Simulation summary

With r2SCAN+rVV10, we obtain for UK2Se3 (C2/m) a Bader volume averaged over K sites of 21.5 Å3, a Bader volume averaged over U sites of 21.4 Å3 and a Bader volume averaged over Se sites of 39.6 Å3.
With DFT-r2SCAN, we obtain for HfTi2Au6 (C2/m) a Bader volume averaged over Hf sites of 12.6 Å3, a Bader volume averaged over Ti sites of 10.5 Å3 and a Bader volume averaged over Au sites of 20.8 Å3.
Calculations on monoclinic Sc$_8$IrSn$_2$ (C2/m) with DFT-r2SCAN yield a Bader volume averaged over Sc sites of 16.0 Å3, a Bader volume averaged over Ir sites of 42.0 Å3 and a Bader volume averaged over Sn sites of 40.6 Å3.
With DFT-r2SCAN, we obtain for τ-boride Ni$_{21}$B$_6$Sb$_2$ a Bader volume averaged over Ni sites of 10.1 Å3, a Bader volume averaged over B sites of 7.2 Å3 and a Bader volume averaged over Sb sites of 16.5 Å3.
With DFT-r2SCAN, we obtain for CuAlTeO6 (P42nm) a Bader volume averaged over Cu sites of 7.5 Å3, a Bader volume averaged over Al sites of 3.2 Å3, a Bader volume averaged over Te sites of 8.4 Å3 and a Bader volume averaged over O sites of 11.7 Å3.
Calculations on tetragonal Sc$_2$MgAl$_9$ (P4/mmm) with DFT-r2SCAN yield a Bader volume averaged over Sc sites of 11.6 Å3, a Bader volume averaged over Mg sites of 5.7 Å3 and a Bader volume averaged over Al sites of 19.6 Å3.
With r2SCAN+U, we obtain for triclinic Cu$_2$FeTi$_3$(PO$_4$)$_6$ (P1) a Bader volume averaged over Cu sites of 13.0 Å3, a Bader volume averaged over Fe sites of 7.5 Å3, a Bader volume averaged over Ti sites of 6.7 Å3, a Bader volume averaged over P sites of 2.8 Å3 and a Bader volume averaged over O sites of 15.3 Å3.
With DFT-r2SCAN, we obtain for K3Hg(NO2)4(NO3) (Pnma) a Bader volume averaged over K sites of 19.8 Å3, a Bader volume averaged over Hg sites of 20.2 Å3, a Bader volume averaged over N sites of 9.9 Å3 and a Bader volume averaged over O sites of 15.3 Å3.
Calculations on triclinic FeV$_3$O$_8$ (P-1) with r2SCAN+U yield a Bader volume averaged over Fe sites of 7.6 Å3, a Bader volume averaged over V sites of 7.0 Å3 and a Bader volume averaged over O sites of 13.5 Å3.
Calculations on rhombohedral Sr$_3$ScIrO$_6$ (R-3c) with DFT-r2SCAN yield a Bader volume averaged over Sr sites of 16.0 Å3, a Bader volume averaged over Sc sites of 9.0 Å3, a Bader volume averaged over Ir sites of 12.8 Å3 and a Bader volume averaged over O sites of 13.4 Å3.
Calculations on Am2CuRbS4 (Cmcm) with DFT-r2SCAN yield a Bader volume averaged over Rb sites of 26.3 Å3, a Bader volume averaged over Cu sites of 13.4 Å3, a Bader volume averaged over Am sites of 20.4 Å3 and a Bader volume averaged over S sites of 28.8 Å3.
Calculations on trigonal BaBiInBr$_6$ (P-31c) with r2SCAN+rVV10 yield a Bader volume averaged over Ba sites of 29.1 Å3, a Bader volume averaged over Bi sites of 22.0 Å3, a Bader volume averaged over In sites of 31.6 Å3 and a Bader volume averaged over Br sites of 43.2 Å3.
Calculations on hexagonal Zr$_5$AgSn$_3$ (P6$_3$/mcm) with DFT-r2SCAN yield a Bader volume averaged over Zr sites of 17.1 Å3, a Bader volume averaged over Ag sites of 21.8 Å3 and a Bader volume averaged over Sn sites of 29.4 Å3.
With DFT-r2SCAN, we obtain for LiUVO6 (P-1) a Bader volume averaged over Li sites of 3.4 Å3, a Bader volume averaged over U sites of 15.0 Å3, a Bader volume averaged over V sites of 7.6 Å3 and a Bader volume averaged over O sites of 17.9 Å3.
Calculations on tetragonal Cs$_5$PTe (P4/mmm) with r2SCAN+rVV10 yield a Bader volume averaged over Cs sites of 40.6 Å3, a Bader volume averaged over P sites of 49.9 Å3 and a Bader volume averaged over Te sites of 63.6 Å3.
With r2SCAN+rVV10, we obtain for monoclinic Cs$_5$NpSe$_6$ (C2/m) a Bader volume averaged over Cs sites of 40.9 Å3, a Bader volume averaged over Np sites of 18.9 Å3 and a Bader volume averaged over Se sites of 42.2 Å3.